First-principles data

Task: estimate the DFT-r2SCAN result for Ag5 Pd4 (I4/mmm, tetragonal).
Answer: magnetic moment per atom 0.00 μB per atom

Task: estimate the DFT-r2SCAN result for Cs2CoO3 (Cmce).
Answer: cell volume per atom 21.6 Å³ per atom